DFT results

Calculations on BaMn2F6 in P-31m with r2SCAN+U shifted to the HSE06 gap yield a direct absorption edge (α = 1 μm⁻¹) of 6.07 eV, a computed blueshift of the absorption onset from the bandgap of 1.47 eV, a direct absorption edge (α = 10 μm⁻¹) of 8.66 eV, an α at 589 nm (direct transitions only) of 0.00 per μm and a photovoltaic efficiency limit of a 0.5 μm film from direct optical transitions of 0.0 %.

With r²SCAN, we obtain for PdGe2 in Fm-3m a Pd 4d contribution to N(EF) in states per eV per Pd atom of 0.22, a Ge 4s contribution to N(EF) in states per eV per Ge atom of 0.092 and a Ge 4p contribution to N(EF) in states per eV per Ge atom of 0.29.